Calculations on Sn₃CuAu₂(100) (space group C2/m, #12) (19.5 Å film) with mTASK yield a density of states within about 0.2 eV of the Fermi energy of 0.323 states/eV per atom. With HSE06 hybrid DFT, we obtain for NbHf₄C₂N₃(010) (space group Cm, #8) (9.0 Å film) a density of states within about 0.2 eV of the Fermi energy of 0.251 states/eV per atom. With TASK, we obtain for VB₃ (space group R3̄m, #166) a density of states within about 0.2 eV of the Fermi energy of 0.138 states/eV per atom. Calculations on the (001) surface of ScGe3 (space group Cmcm) (3.8 Å film) with DFT (PBEsol) yield a density of states within about 0.2 eV of the Fermi energy of 0.249 states/eV per atom.